Calculated properties

1. La₃Mg₂Ga (Cmmm, No. 65): r2SCAN intraband plasma frequency 2.46 eV, RMS Fermi velocity 2.66 ×10⁵ m/s, ρλ 23.3 ×10⁻¹⁶ Ω m², minimum unscreened plasma frequency 1.96 eV, maximum plasma energy ħω_p 2.73 eV, electrical resistivity times electron mean free path (ρ·λ) for transport along the best axis 18.7 ×10⁻¹⁶ Ω m²